Computed values

Compound & Case & Theory & Remark & Log10 of the rate constant in cm³ molecule⁻¹ s⁻¹ (100 °C, high-pressure limit) & Log10 of the rate constant in cm³ molecule⁻¹ s⁻¹ (200 °C, high-pressure limit) & Log10 of the rate constant in cm³ molecule⁻¹ s⁻¹ (300 °C, high-pressure limit) & Log10 of the rate constant in cm³ molecule⁻¹ s⁻¹ (400 °C, high-pressure limit) \\
\hline
addition reaction MoOCl$_3$ + SiH$_4$ → Mo(SiH$_3$)(OH)Cl$_3$ in the gas phase & - & transition-state theory with Eckart tunneling on ωB97M-V//ωB97X-D3(BJ) & not checked against measurements; may be far slower at low pressure & -34.9 & -30.6 & -27.7 & -25.6 \\
gas-phase reaction MoO2Br2 + cyclo[OSiH2OSiH2OSiH2OSiH2] → MoO2(OSiH2OSiH2OSiH2OSiH2Br)Br & second reactant: a molecular model of a siloxane ring of four Si; surface modeled: silica & transition-state theory with Eckart tunneling on PBE0-D3(BJ)//ωB97X-D3(BJ) & not checked against measurements & -29.0 & -26.3 & -24.5 & -23.2 \\
gas-phase abstraction pathway from SnCl$_4$ + H to SnCl$_3$ + HCl & - & transition-state theory with Eckart tunneling on PBE0-D3(BJ)//ωB97X-D3(BJ) & - & -11.8 & -11.4 & -11.2 & -10.9 \\
gas-phase oxidative addition Ir(acac)(CO)2 + N2H4 → Ir(acac)(NH2)2(CO)2 & acac: acetylacetonate & transition-state theory with Eckart tunneling on ωB97M-V//ωB97X-D3(BJ) & this method missed its lab check on rates; spin-contaminated; may be far slower at low pressure & -43.9 & -37.6 & -33.5 & -30.5 \\
gas-phase reaction HfCp2Cl2 + HOSiH2OSiH2OH → Hf(OSiH2OSiH2OH)CpCl2 + CpH & second reactant: a molecular model of a pair of neighbouring silanols; surface modeled: silica & transition-state theory with Eckart tunneling on PBE0-D3(BJ)//ωB97X-D3(BJ) & not checked against measurements; a proton relay through the neighboring OH wasn't searched, and can be far lower & -21.7 & -20.7 & -20.1 & -19.6 \\
gas-phase proton-transfer reaction In(CH$_3$)$_3$ + HCl → In(CH$_3$)$_2$Cl + CH$_4$ & - & transition-state theory with Eckart tunneling on CCSD(T)//ωB97X-D3(BJ) & the same calculation in ωB97M-V missed its lab check on rates; its basis overbinds saddles with such heavy atoms, so the barrier is probably too low & -15.3 & -14.9 & -14.6 & -14.4 \\
abstraction reaction MoBr$_4$ + CH$_3$ → MoBr$_3$ + CH$_3$Br in the gas phase & - & transition-state theory with Eckart tunneling on ωB97M-V//ωB97X-D3(BJ) & not checked against measurements & -15.6 & -14.8 & -14.3 & -13.9 \\
exchange of ligands between RuOF$_4$(g) and SiH$_3$N(CH$_3$)$_2$(g) producing RuO(N(CH$_3$)$_2$)F$_3$(g) and SiH$_3$F(g) & - & transition-state theory with Eckart tunneling on PBE0-D3(BJ)//ωB97X-D3(BJ) & not checked against measurements; in ωB97M-V at 300 °C it's limited by collisions, so only an upper bound; overstated, as the saddle lies below the reactants & -9.5 & -9.5 & -9.5 & -9.7 \\